DFT results

* Si2N2O (Cmc21), sinoite structure, axes c < b < a, in shear on (001) along [110], other stresses relaxed: DFT-r2SCAN lowest zone-center optical phonon frequency at 26.2% shear strain (negative if imaginary) 3.43 THz
* c-indium sesquioxide, Sn-Mg pair (Sn_In–Mg_In), charge +1, spin 1/2, on the In site with 6 O at a mean 2.18 Å and the In site with 6 O at a mean 2.19 Å, about C1 symmetry, nucleus: In with 6 O at 2.13 to 2.27 Å, 4.64 Å from the atom with the most spin: PBEsol on HSE06 geometries e²Qq/h of ¹¹⁵In 84.6 MHz, net spin within the atom's Voronoi cell 0.004 electrons